* gas-phase oxidative addition Rh(C2H4)(acac) + SiH2Cl2 → Rh(SiH2Cl)(C2H4)(acac)Cl, acac: acetylacetonate: ωB97M-V//ωB97X-D3(BJ) Eckart tunneling factor at the highest transition state (100 °C) 1, Eckart tunneling factor at the highest transition state (200 °C) 1, Eckart tunneling factor at the highest transition state (300 °C) 1, Eckart tunneling factor at the highest transition state (400 °C) 1